Calculated properties

beta-Ga₂O₃ (space group #12), Be incorporated on the Ga sublattice adjacent to Zr incorporated on the Ga sublattice, charge +1, spin 1/2, on the Ga site with 4 O at a mean 1.84 Å and the Ga site with 6 O at a mean 2.00 Å, about C1 symmetry, nucleus: O with 1 Be at 1.61 Å and 2 Ga at 1.83 to 1.95 Å, 2.67 Å from the atom with the most spin | r²SCAN on HSE06 geometries | ¹⁷O NQCC: 5.08 MHz | atomic spin population (Voronoi partitioning): 0.037 electrons
the reaction NiCp(NO)* → Ni(NO)* + (Cp)* on Al-terminated NiAl(100) | harmonic transition-state theory on RPBE//rev-vdW-DF2 (remark: it probably has a faster way to split; no saddle, and the path may rise further) | log10 of the reverse rate coefficient in s⁻¹ per surface site at 300 °C, for unit coverages of the reacting species: 3.6 | log10 of the reactive sticking coefficient at 300 °C: 0.0
Co atom dissolved interstitially in amorphous Nb₂O₅, charge: 0, configurational average over supercells | HSE06 on r²SCAN geometries (remark: not checked against measurements; a learned potential made the glass; charge or spin leaves the guest in some cells; an electronic state is unsure) | E_m for migration 10 Å away from the lowest-energy site: 0.85 eV
reactant complex (RC) of the protolysis ZrCl₂F₂(g) + HF(g) → ZrClF₃(g) + HCl(g), total electron spin 0 | PW6B95-D3(BJ)//ωB97X-D3(BJ) (remark: not checked against measurements) | ΔH(298 K) relative to separated reactants: -30.1 kJ/mol
amorphous multicomponent oxide with In, Ga and Zn cations in a mole ratio of 5:1:6, Zn atom (bonded to 5 O; 3.08 Å from the defect) at interstitial H (charge +1; as a hydroxyl; nearest metals Zn at 2.4 Å, In at 2.5 Å, In at 2.6 Å, In at 2.7 Å and In at 3.0 Å) | r2SCAN meta-GGA (remark: not checked against measurements; a learned potential made the glass; the structure isn't a minimum in HSE06; without the cell's charged background, about 0.2 eV higher per unit of positive charge; with the core hole its sign may differ) | initial-state ΔBE(Zn 1s) vs. the Zn mean in the defect-free film: -0.26 eV | ΔE_B(Zn 1s, initial state) with respect to the same site in the defect-free cell: 0.11 eV
Al(C₂H₅)₂I* on Al/Cu-terminated θ-CuAl₂(101) | RPBE//rev-vdW-DF2 (remark: the same calculation in rev-vdW-DF2 missed its lab check; a bond is so stretched that an adsorbate may be little more than its pieces) | E_ad (negative = bound): -0.56 eV | formation energy taking Al(s), CH₄(g), HI(g) and H₂(g) as the reference states: 1.67 eV
the reaction Al(CH3)2* + WCl6* → Al(CH3)2Cl* + WCl5* on W(110) | harmonic transition-state theory on r²SCAN+rVV10//rev-vdW-DF2 (remark: the same calculation in rev-vdW-DF2 missed its lab check on barriers; no saddle was found on the path; further bonds break past the saddle) | log10(k_f/s⁻¹) at 200 °C, per site at unit coverages: 10.9 | log10(k_f/s⁻¹) at 300 °C, per site at unit coverages: 11.2 | log10(k_f/s⁻¹) at 400 °C, per site at unit coverages: 11.4 | log10 of the reverse rate coefficient in s⁻¹ per surface site at 300 °C, for unit coverages of the reacting species: -20.2
zincblende Si₀.₅Ge₀.₅, Cr incorporated on the Si sublattice, an ordered alloy, charge 0, spin 1, about Td symmetry, nucleus: Si with 4 Ge at 2.40 Å, 6.79 Å from the atom with the most spin, mean of 12 alike | HSE06 hybrid DFT (remark: may be spin-contaminated; the isotropic part lacks core polarization) | ²⁹Si principal hyperfine coupling constant (smallest in magnitude): -0.83 MHz | ²⁹Si hyperfine parameter A_2 (principal values ordered by magnitude): -0.97 MHz | largest-magnitude principal value of the ²⁹Si hyperfine tensor: -1.03 MHz
reaction Cu(hfac)2(g) + 2 Zn(C2H5)2(g) → Cu(s) + 2 Zn(C2H5)(hfac)(g) + C2H4(g) + C2H6(g), hfac: hexafluoroacetylacetonate | ωB97M-V with measured sublimation enthalpies (remark: this method missed its lab check) | heat of reaction at 298 K (ΔH): -2.47 eV
near-surface diffusion of atomic B into the Nb(110) slab, boron at 1.6 atoms per nm², moving from its lowest energy minimum at depths up to 2.15 Å to its lowest at depths of 2.15 to 4.3 Å | rev-vdW-DF2 (remark: not checked against measurements) | overall activation energy (no ZPE): 1.38 eV | ΔE_ZPE (transition state minus initial state): -0.03 eV | preexponential factor A at 300 °C: 8.3e+12 s⁻¹
SiH₃Cl* → SiH₃* + Cl* on the Si-terminated NbSi₂(101̄2) surface with 7.8 CH₃O/nm² preadsorbed, A = 1.53 nm² | r²SCAN+rVV10//rev-vdW-DF2 (remark: the same calculation in rev-vdW-DF2 missed its lab check on clean surfaces' barriers; the surface itself rearranges; an adsorbed state may be short-lived; it may split as it lands; the saddle has no imaginary mode on a rigid slab; the layer rearranges into a higher form than its reference, and a lower one may exist; the barrier may be too low, as DFT didn't follow the whole path) | activation barrier relative to the adsorbed reactant: 1.88 eV
clean Al(111), ordered monolayer of the alcohol C8H18O (R-OH → RO* + ½ H2, R = octyl), molecular coverage 4.15 nm⁻², 2 per periodic cell | rev-vdW-DF2 (remark: not checked against measurements; a thicker slab binds a little more weakly) | energy of reaction per attached molecule starting from the unfunctionalised substrate and the gas (negative if downhill): -1.72 eV | monolayer formation energy per unit area from the uncoated surface and the gas (negative if favourable): -7.1 eV/nm²
α-quartz SiO₂, S incorporated on the O sublattice adjacent to the Si vacancy, charge -1, spin 1/2, about C1 symmetry, nucleus: O with 2 Si at 1.60 to 1.83 Å, 2.77 Å from the atom with the most spin | PBEsol on HSE06 geometries (remark: this charge is never the stable one) | isotropic hyperfine parameter a for ¹⁷O: -5.33 MHz | anisotropic part b of the ¹⁷O hyperfine interaction (A∥ = a_iso + 2b): -2.47 MHz | ¹⁷O NQCC: -6.14 MHz | atomic spin population (Voronoi partitioning): 0.019 electrons
hydroxylated anatase TiO₂(001) surface (4.7 terminal OH/nm²), intact adsorbed butanal, coverage = 0.78/nm2 | r²SCAN on r²SCAN+rVV10 geometries (remark: the real surface's full reconstruction is left out; at best metastable, as a reacted form is lower; a bond of the surface opens) | ΔVL on adsorption with respect to the adsorbate-free substrate: -0.70 eV
amorphous In-Zn-O with In:Zn = 1:2, O atom (bonded to 4 In; 2.88 Å from the defect) at interstitial H (charge +1; as a hydroxyl; nearest metals Zn at 2.4 Å, Zn at 2.5 Å, Zn at 2.5 Å, In at 2.6 Å and Zn at 2.6 Å) | r2SCAN meta-GGA (remark: such values missed their lab check; a learned potential made the glass) | ¹⁷O quadrupolar coupling constant C_Q: 1.76 MHz | EFG tensor asymmetry: 0.12
amorphous multicomponent oxide with In, Ga and Zn cations in a mole ratio of 2:1:3, In atom (bonded to 6 O at 2.08 to 2.27 Å), quenched structure 5, no defects | r²SCAN with semicore states (remark: such values missed their lab check, which had only other elements; a learned potential made the glass) | ¹¹⁵In NMR quadrupolar coupling parameter C_Q: 232 MHz
substitutional phosphorus on an tantalum site in a-Ta₅₀C₂₅N₂₅, mean of the per-site values | PBEsol on r²SCAN geometries (remark: not checked against measurements; a learned potential made the glass; some hops differ from the host atom's; only 2 sites gave a value; sites were chosen for an easy hop of the host's atom) | vacancy binding energy, E_b, with a neighbouring Ta vacancy (positive if attractive): -0.27 eV | E_a(vacancy hop) − E_a(Ta self-hop), from barrier difference minus vacancy binding: 0.04 eV
amorphous In-Ga-O with In:Ga = 1:5, O atom (bonded to 4 Ga; to 3 Ga without the defect; 3.64 Å from the defect) at an O vacancy holding one H (charge -1; as H on metal; the missing O was bonded to 3 Ga; nearest metals Ga at 1.9 Å, Ga at 2.1 Å, Ga at 2.2 Å, Ga at 3.2 Å and Ga at 3.3 Å) | LAK on r²SCAN geometries (remark: such values missed their lab check; a learned potential made the glass; metals trap two of the electrons, and in HSE06 such forms are almost never as stable as charge +1; the sign means little, as η is near 1) | ¹⁷O quadrupolar coupling constant C_Q: -1.61 MHz
gaseous TaI4, name: tantalum tetraiodide | binary-encounter-Bethe (BEB) theory on G0W0 levels//ωB97X-D3(BJ) (remark: not checked against measurements) | total electron ionization cross section at 50 eV: 27.5 Å² | total electron ionization cross section at 70 eV: 26.9 Å² | total electron ionization cross section at 100 eV: 24.5 Å² | total electron ionization cross section at 200 eV: 17.7 Å² | total electron ionization cross section at 500 eV: 9.72 Å² | total electron ionization cross section at 1000 eV: 5.73 Å²
amorphous multicomponent oxide with In, Ga and Zn cations in a mole ratio of 1:2:1, O atom (bonded to 3 Ga and 1 Zn; to 2 Ga and 1 Zn without the defect; 3.84 Å from the defect) at interstitial H (charge +1; as a hydroxyl; nearest metals Ga at 2.5 Å, Ga at 2.5 Å, Zn at 2.9 Å, In at 3.0 Å and In at 3.9 Å) | r2SCAN meta-GGA (remark: such values missed their lab check; a learned potential made the glass) | ¹⁷O quadrupolar coupling constant C_Q: 5.59 MHz | EFG tensor asymmetry: 0.27
bare TiN(100), ordered monolayer of the phosphonic acid C12H24F3O3P (R-PO(OH)2 → RPO3H* + ½ H2, R = 12,12,12-trifluorododecyl), 3.74 molecules per nm², 1 per cell | r²SCAN+rVV10 on rev-vdW-DF2 geometries (remark: this kind of calculation missed its lab check; such changes were mostly too negative) | overlayer-induced change in work function ΔW: 1.36 eV
SiO2 on Si0.75Ge0.25(110) strained to Si, Si dangling bond (backed by three Si, a centre of the Pb family) near the interface, 0.7 Å into the Si0.75Ge0.25 from interface 2, total charge 0, reaction: Si• + H2O → Si-OH + H | LC-ωPBE (remark: one path at one site in one model; the bonds that change differ from those named; the released atom ends up bonded, not free; not checked against measurements) | apparent reaction barrier measured from the isolated neutral dangling bond and gaseous H₂O: 1.41 eV
an O vacancy near the interface of GeO2 on Ge(111), 1.4 Å into the amorphous GeO2 from interface 1, at a site bonded to 2 Ge | HSE06 hybrid DFT (remark: one site in one model) | integrated spin density in charge state +2: 0.00 Bohr magnetons | minimum Ge–Ge distance across the vacancy (q = +2): 5.38 angstrom
alpha-WB (space group I41/amd) | TASK (remark: not checked against measurements) | product of bulk resistivity and electron mean free path for current along a, with constant mean free path: 9.30 ×10⁻¹⁶ Ω m² | resistivity–mean free path product for transport along c, constant-λ approximation: 14.4 ×10⁻¹⁶ Ω m² | (ρ₀λ)_avg, average over transport directions, constant mean free path: 10.5 ×10⁻¹⁶ Ω m²